DFT results

## Mo(110)/MgF2(100)
r²SCAN+rVV10 results
spacing: 2.16 Å

## W(110)/LaOCl(001)
r²SCAN+rVV10 results
spacing: 2.32 Å